Calculated properties

* cubic Ca$_6$YSe$_8$ [No. 225]: r2SCAN+rVV10 plasma frequency 1.48 eV, rms Fermi velocity 2.15 ×10⁵ m/s, resistivity times mean free path 51.6 ×10⁻¹⁶ Ω m²